Computed values

Q: What does r²SCAN give for YRhGe3 in #107?
A: The colour CIELAB (L*) is 80, the colour CIELAB (a*) is 4, the colour CIELAB (b*) is 1 and the colour CIELAB (C*) is 4.

Q: What does r²SCAN give for Ta4NiGe in #97?
A: The colour CIELAB (L*) is 75, the colour CIELAB (a*) is 2, the colour CIELAB (b*) is -1 and the colour CIELAB (C*) is 2.

Q: What does r²SCAN give for Mg3Au2Zn3 in Cmcm?
A: The colour CIELAB (L*) is 87, the colour CIELAB (a*) is 1, the colour CIELAB (b*) is -1 and the colour CIELAB (C*) is 2.

Q: What does r²SCAN give for Sc4GeCSb in #63?
A: The colour CIELAB (L*) is 72, the colour CIELAB (a*) is -1, the colour CIELAB (b*) is 3 and the colour CIELAB (C*) is 4.

Task: estimate the r²SCAN result for Sc6RuSb2 in #189.
Answer: colour CIELAB (L*) 67, colour CIELAB (a*) 2, colour CIELAB (b*) -8 and colour CIELAB (C*) 9

Q: What does r²SCAN give for IrPd4Zn5 in #123?
A: The colour CIELAB (L*) is 79, the colour CIELAB (a*) is 3, the colour CIELAB (b*) is 8 and the colour CIELAB (C*) is 8.

Task: estimate the r²SCAN result for B1 YbAs.
Answer: colour CIELAB (L*) 60, colour CIELAB (a*) -2, colour CIELAB (b*) 1 and colour CIELAB (C*) 3

Q: What does r²SCAN give for Y2ZrZn in #123?
A: The colour CIELAB (L*) is 76, the colour CIELAB (a*) is 0.00, the colour CIELAB (b*) is 0.00 and the colour CIELAB (C*) is 1.

Task: estimate the r²SCAN result for LaPt4Sn2 in #140.
Answer: colour CIELAB (L*) 77, colour CIELAB (a*) 2, colour CIELAB (b*) 1 and colour CIELAB (C*) 2

Task: estimate the r²SCAN result for Ca3ZnAl4 in #59.
Answer: colour CIELAB (L*) 80, colour CIELAB (a*) -1, colour CIELAB (b*) 3 and colour CIELAB (C*) 3

Q: What does r²SCAN give for Li5Mg7 in #12?
A: The colour CIELAB (L*) is 91, the colour CIELAB (a*) is -1, the colour CIELAB (b*) is -2 and the colour CIELAB (C*) is 2.

Q: What does r²SCAN give for Sc2InSb in I-4m2?
A: The colour CIELAB (L*) is 76, the colour CIELAB (a*) is 1, the colour CIELAB (b*) is -2 and the colour CIELAB (C*) is 2.

Q: What does r²SCAN give for Ag15In4Sb in P4/mmm?
A: The colour CIELAB (L*) is 90, the colour CIELAB (a*) is 3, the colour CIELAB (b*) is 8 and the colour CIELAB (C*) is 9.

Q: What does r²SCAN give for W2CuAl5 in #123?
A: The colour CIELAB (L*) is 76, the colour CIELAB (a*) is 1, the colour CIELAB (b*) is -5 and the colour CIELAB (C*) is 5.

Task: estimate the r²SCAN result for Ca3Ag4Al7 in C2/m.
Answer: colour CIELAB (L*) 85, colour CIELAB (a*) 0.00, colour CIELAB (b*) 0.00 and colour CIELAB (C*) 1

Task: estimate the r²SCAN result for Ti3Ir2Au in #123.
Answer: colour CIELAB (L*) 78, colour CIELAB (a*) -3, colour CIELAB (b*) 3 and colour CIELAB (C*) 4

Q: What does r²SCAN give for La2Ir4GaGe3 in #115?
A: The colour CIELAB (L*) is 75, the colour CIELAB (a*) is -1, the colour CIELAB (b*) is 4 and the colour CIELAB (C*) is 4.

Task: estimate the r²SCAN result for La2Rh3Al5 in #72.
Answer: colour CIELAB (L*) 74, colour CIELAB (a*) 4, colour CIELAB (b*) 1 and colour CIELAB (C*) 4

Q: What does r²SCAN give for Fe2GaSi in #123?
A: The colour CIELAB (L*) is 76, the colour CIELAB (a*) is 1, the colour CIELAB (b*) is 7 and the colour CIELAB (C*) is 7.

Task: estimate the r²SCAN+rVV10 result for La5Bi4Sb in #87.
Answer: colour CIELAB (L*) 68, colour CIELAB (a*) -1, colour CIELAB (b*) -1 and colour CIELAB (C*) 1

Q: What does r²SCAN give for Ca2LaSc in P4mm?
A: The colour CIELAB (L*) is 84, the colour CIELAB (a*) is -1, the colour CIELAB (b*) is 5 and the colour CIELAB (C*) is 5.

Task: estimate the r²SCAN result for AlZr6N4 in Cmcm.
Answer: colour CIELAB (L*) 76, colour CIELAB (a*) 4, colour CIELAB (b*) 1 and colour CIELAB (C*) 4

Q: What does r²SCAN give for LaCu2GaSi in #129?
A: The colour CIELAB (L*) is 74, the colour CIELAB (a*) is 1, the colour CIELAB (b*) is 2 and the colour CIELAB (C*) is 2.

Q: What does r²SCAN give for LaMgAg2In2 in #164?
A: The colour CIELAB (L*) is 77, the colour CIELAB (a*) is -2, the colour CIELAB (b*) is 1 and the colour CIELAB (C*) is 2.

Q: What does r²SCAN give for SrTiPt in #129?
A: The colour CIELAB (L*) is 72, the colour CIELAB (a*) is 2, the colour CIELAB (b*) is 4 and the colour CIELAB (C*) is 4.

Task: estimate the r²SCAN result for ScRh6Ir in #123.
Answer: colour CIELAB (L*) 90, colour CIELAB (a*) 0.00, colour CIELAB (b*) 5 and colour CIELAB (C*) 5

Q: What does r²SCAN give for SrAuZn2Al in #107?
A: The colour CIELAB (L*) is 88, the colour CIELAB (a*) is 3, the colour CIELAB (b*) is 4 and the colour CIELAB (C*) is 5.

Task: estimate the r²SCAN result for LiBaTl4 in #63.
Answer: colour CIELAB (L*) 88, colour CIELAB (a*) 1, colour CIELAB (b*) 2 and colour CIELAB (C*) 2

Task: estimate the r²SCAN result for Ni8SiAs2 in #12.
Answer: colour CIELAB (L*) 78, colour CIELAB (a*) 1, colour CIELAB (b*) 9 and colour CIELAB (C*) 9

Task: estimate the r²SCAN result for Ta2Nb5Au in #139.
Answer: colour CIELAB (L*) 84, colour CIELAB (a*) 2, colour CIELAB (b*) 9 and colour CIELAB (C*) 9

Q: What does r²SCAN give for ZrAlB4 in #191?
A: The colour CIELAB (L*) is 71, the colour CIELAB (a*) is 3, the colour CIELAB (b*) is 3 and the colour CIELAB (C*) is 4.

Q: What does r²SCAN give for VCrB4 in #71?
A: The colour CIELAB (L*) is 77, the colour CIELAB (a*) is -1, the colour CIELAB (b*) is 2 and the colour CIELAB (C*) is 3.